Calculated properties

Tl2Ge2O7 (P21/c)
functional: r2SCAN
theoretical bandgap: 1.06 eV

calcium tetrafluoroborate (Ca(BF$_4$)$_2$) (No. 142)
functional: HSE06
theoretical bandgap: 10.47 eV

WTe$_3$O$_{12}$ (No. 148)
functional: DD-RSH-CAM with spin-orbit coupling
theoretical bandgap: 4.44 eV

dibarium titanate (Ba$_2$TiO$_4$) (No. 180)
functional: G0W0 with spin-orbit coupling
theoretical bandgap: 4.93 eV

YCuO$_3$ (No. 57)
functional: r2SCAN+U
theoretical bandgap: 1.28 eV

Zr$_3$Re$_3$OsBe$_2$ (No. 95)
functional: r2SCAN
theoretical bandgap: 0.00 eV

W$_5$O$_{12}$ (No. 39)
functional: HSE06
theoretical bandgap: 0.26 eV

AlV3O9 (C2/c)
functional: r2SCAN
theoretical bandgap: 2.74 eV

CdIn$_2$GeN$_4$ (No. 121)
functional: HSE06
theoretical bandgap: 1.15 eV

lutetium scandium oxide (LuScO$_3$) (No. 185)
functional: DD-RSH-CAM with spin-orbit coupling
theoretical bandgap: 6.27 eV

Al$_2$Si$_3$C$_4$O (No. 4)
functional: r2SCAN+rVV10
theoretical bandgap: 2.96 eV

zinc-blende magnesium sulphide
functional: r2SCAN
theoretical bandgap: 4.14 eV